Calculations on perovskite CaTiO3 where K substitutes for 1 Ca and Nb substitutes for 1 Ti, per 8 formula units (space group P1, single quasi-random configuration, relaxed stress-free cell, referred to pseudocubic axes a ≤ b ≤ c) with PBEsol (remark: not checked against measurements; the perovskite cell's tilts and polarity may come from its cation order) yield an avg. ∠M–X–M (X = anion linking MX₆ octahedra) of 155.7 deg and a max. cell-angle deviation from 90° of 0.9 deg.